With transition-state theory on rev-vdW-DF2//r2SCAN+rVV10, we obtain for the reaction O-BCl(OH)* + H2O → O-B(OH)2* + HCl (co-reactant's ligand exchange; following O-H* + BCl3 → O-BCl2* + HCl and then O-BCl2* + H2O → O-BCl(OH)* + HCl; the grafted B is bonded to one O of the surface) on OH-terminated α-cristobalite SiO2(101) with 4.9 OH nm⁻² as single silanols (computational cell spanning 1.63 nm^2) (remark: r2SCAN+rVV10 missed its lab check on barriers) a base-10 logarithm of the forward reaction rate constant (s⁻¹) from the adsorbed complex at 400 °C of 10.1.